{"compound": "IrRh", "space_group": "R-3m", "system": "Cu substituting for Ir, 1 in 16", "method": "r2SCAN", "remark": "doubtful", "substitution energy [eV]": 0.16}